First-principles data

crystal, system, functional, remark, transition level above valence band of amorphous In2O3 (+1/0) [eV], transition level below conduction band of amorphous In2O3 (+1/0) [eV], transition level above valence band of amorphous HfO2 (+1/0) [eV], transition level below conduction band of amorphous HfO2 (+1/0) [eV]
O_i near the a-HfO2/a-In2O3 interface, "2.9 Å into amorphous In2O3 from interface 2, bonded to 1 Hf + 2 In at charge +1 and to 4 In at charge -2", HSE06, one site in one model; the glass itself may hold the carrier; the defect moves or rebonds away from this site; a charge may be bound only by the small cell; this method missed its lab check, 1.08, 0.96, 1.10, 4.45